Calculated properties

ZrWC2 (space group P-6m2), (0001) plane strained biaxially by +2.4% by r2SCAN -> calculated band gap 0.00 eV
MgHgO2 (space group P3m1) by PBE -> density 7.112 g/cm³, mean distance to the nearest neighbour 2.054 Å, lattice constant a 3.424 Å, lattice constant c 5.907 Å, mean distance from the Hg site to its 4 nearest neighbours 2.279 Å
Sc2InN3 (space group P-3m1), +2% biaxial strain in the (10-10) plane, other dimensions held by PBEsol (remark: without LO-TO splitting) -> top optical phonon 601 cm⁻¹
PbMgS2 (space group R-3m) by LDA -> volume 21.2 Å³ per atom